Computed values

Cd4Hg2SeSTe4 (C222, orthorhombic) ((001)-plane biaxial strain: +0.5%) was studied in HSE06, where its volume equals 32.6 Å³/atom.
HgInAs (No. 12) was studied in PBEsol, where its volume equals 23.2 Å³/atom.